CuPt4Ni4 (I4/mmm), -3% biaxial strain parallel to (110) by DFT (PBEsol) -> calculated VBM–CBM gap 0.00 eV
Pd3GdB (Pm-3m) by EV93 -> calculated VBM–CBM gap 0.00 eV
C5N4 (R3c), at 3 GPa by HSE06+D3 -> calculated VBM–CBM gap 7.08 eV
Co2Ta (Fd-3m), -0.75% biaxial strain parallel to (001) by HISS -> calculated VBM–CBM gap 0.00 eV
PbSiC2 (Pmm2) by optB88-vdW -> calculated VBM–CBM gap 0.00 eV
CO2 phase I, pressure: 3 GPa by GW (G₀W₀@PBE) -> calculated VBM–CBM gap 10.63 eV
CdSb4Te7 (P-3m1), lattice parameters set to MgSb4Te7 values by HSE06 hybrid DFT -> calculated VBM–CBM gap 0.44 eV
Mg2Zn4Se5Te (Cm), -1% biaxial strain in the (100) plane by GLLB-SC -> calculated VBM–CBM gap 1.93 eV